Crystal & Space group & Theory & N(E$_F$) [per eV per atom] \\
\hline
Co2SbTe2 & P63/mmc & r²SCAN+rVV10 & 0.50 \\